1. Si(110), with one H on each top Si atom, after replacing 4.8 H per nm² by I, reaction H(surface) + HI(g) → I(surface) + H2(g), 1.25 nm² cell: rev-vdW-DF2//r2SCAN+rVV10 (remark: r2SCAN+rVV10 missed its lab check on metals) integral reaction energy at this coverage, averaged from zero coverage -0.76 eV, mean ΔE_rxn from 2.4 nm⁻² up to this coverage -0.64 eV
2. F-exchanged β-Si₃N₄(101̄0) (initially 4.5 NH₂ and 4.5 NH per nm², 3.0 NH₂ per nm² replaced by F), reaction NH2(surface) + HF(g) → F(surface) + NH3(g), 1.32 nm² slab cell: HSE06//r2SCAN+rVV10 (remark: not checked against measurements) integral reaction energy at this coverage, averaged from zero coverage -1.09 eV, mean ΔE_rxn from 1.5 nm⁻² up to this coverage -1.03 eV